Calculated properties

Mg diffusion along the coincidence interface of Cu(111) with Ti-terminated TiN(111), matched at 4:3 surface cells, rotated by 30°, TiN strained by -2.4% and -2.4% by RPBE (remark: the same calculation in r2SCAN missed its lab check; an idealized interface) → E$_{seg}$ relative to the most stable bulk Cu site (negative = bound) -0.06 eV
Mg diffusion along the Σ17 (410)[001] symmetric tilt grain boundary in fcc Cu by PBEsol (remark: the same calculation in r2SCAN missed its lab check) → E$_{seg}$ relative to the most stable bulk Cu site (negative = bound) -1.03 eV